Simulation summary

Ti6Rh7Al16 (Fm-3m, No. 225), substitutional Hf impurity at the Ti site (Hf(Ti)), 1 in 6
functional: DFT-r2SCAN
unit cell dimension a: 12.07 Å
average distance from the dopant site to its 16 nearest neighbors: 3.058 Å
relative change in mean atomic volume: 0.695 %